DFT results

Task: estimate the PET-MAD-S 1.6 (machine-learned potential) result for Mg3Zn4Cd2Se9 (Cm).
Answer: ΔHf -1.04 eV per atom

Task: estimate the r2SCAN result for La4GeSb (P21/m, #11).
Answer: ΔHf -0.85 eV per atom

Q: What does vdW-DF-cx give for NbMoS2Se2 (C2/m, #12) (remark: doubtful: it includes the strain energy of another functional's geometry)?
A: The ΔHf is -0.98 eV per atom.

Q: What does PBEsol give for Fe2Co4PdPt5 (Cm)?
A: The ΔHf is -0.01 eV per atom.

Q: What does r2SCAN give for Ta8Nb5 (P-1, #2)?
A: The ΔHf is 0.00 eV per atom.

Task: estimate the r2SCAN result for Ti2Mo3 (R-3m, #166).
Answer: ΔHf -0.15 eV per atom

Q: What does PBEsol give for La4Sn3 (I-43d, #220)?
A: The ΔHf is -0.79 eV per atom.

Q: What does HSE06 give for CaMgYZn (P4mm) (remark: doubtful: it includes the strain energy of another functional's geometry)?
A: The ΔHf is -0.19 eV per atom.

Task: estimate the PBEsol result for RbNaZnS2 (C2/c, #15).
Answer: ΔHf -1.03 eV per atom

Q: What does PET-OMat-S (machine-learned potential) give for AgSbS2 (Pnma, #62)?
A: The ΔHf is -0.19 eV per atom.
In experiments on AgSbS2 (phase not stated), the formation enthalpy is -103 kJ/mol, or -0.267 eV/atom (298 K, EMF).

Q: What does r2SCAN give for CuAgIn2Sn2Se8 (Imm2, #44)?
A: The ΔHf is -0.48 eV per atom.

Q: What does SevenNet-0 (machine-learned potential) give for ordered CsRbTe0.75Se0.25 (I4mm, #107)?
A: The ΔHf is -1.06 eV per atom.

Task: estimate the r2SCAN+rVV10 result for Rh2Ni (Pmmn).
Answer: ΔHf 0.04 eV per atom

Task: estimate the vdW-DF3-opt1 result for Ga3Al3P2As4 (Pm, #6) (remark: doubtful: it includes the strain energy of another functional's geometry).
Answer: ΔHf -0.45 eV per atom

Q: What does vdW-DF-cx give for CsRbV2N4 (F-43m)?
A: The ΔHf is -1.18 eV per atom.

Q: What does WC give for AlGaSSe2 (Cc, #9) (remark: doubtful: it includes the strain energy of another functional's geometry)?
A: The ΔHf is -0.73 eV per atom.

Task: estimate the optB88-vdW result for InHBr (C2/m, #12) (remark: doubtful: it includes the strain energy of another functional's geometry).
Answer: ΔHf -0.59 eV per atom

Task: estimate the r2SCAN+SOC result for La3RhPt2Sn3 (P-62m, #189) (remark: doubtful: it includes the strain energy of another functional's geometry).
Answer: ΔHf -1.12 eV per atom

Q: What does r2SCAN+SOC give for SrPdSb (I41md, #109) (remark: doubtful: it includes the strain energy of another functional's geometry)?
A: The ΔHf is -1.02 eV per atom.

Task: estimate the r2SCAN result for Ti9Zn3C2N (P-3m1, #164).
Answer: ΔHf -0.73 eV per atom

Q: What does r2SCAN give for W2Cu5Pt7Ni2 (I-42m, #121) (remark: doubtful: it includes the strain energy of another functional's geometry)?
A: The ΔHf is -0.07 eV per atom.

Q: What does PBEsol give for CuPt-ordered In2PAs (R3m)?
A: The ΔHf is -0.21 eV per atom.

Q: What does r2SCAN give for RbTlIn2I4 (P2/m, #10)?
A: The ΔHf is -0.98 eV per atom.

Task: estimate the SevenNet-0 (machine-learned potential) result for MgBeSnPbP4 (I-4, #82).
Answer: ΔHf -0.09 eV per atom

Q: What does r2SCAN+D3(BJ) give for In2Ga4Te3Se3 (Cm, #8)?
A: The ΔHf is -0.51 eV per atom.

Q: What does r2SCAN+D3(BJ) give for Ba2CaRuO6 (Fm-3m, #225) (remark: not the ground state)?
A: The ΔHf is -2.48 eV per atom.

Task: estimate the PBEsol result for PdAu3Al4 (Cc, #9).
Answer: ΔHf -0.53 eV per atom

Task: estimate the r2SCAN+rVV10 result for Co6GaAl5 (Cmmm, #65).
Answer: ΔHf -0.48 eV per atom

Q: What does PET-MAD-S 1.6 (machine-learned potential) give for La3Pd2Pt2Ga4 (Immm, #71)?
A: The ΔHf is -1.00 eV per atom.

Task: estimate the PBEsol result for Zr3RhGa5 (P-62m, #189).
Answer: ΔHf -0.73 eV per atom

Task: estimate the r2SCAN result for NaSr3Sb2H (Immm, #71).
Answer: ΔHf -1.06 eV per atom

Task: estimate the r2SCAN+rVV10 result for Y4Ni6TlInGe8 (I-42m).
Answer: ΔHf -0.58 eV per atom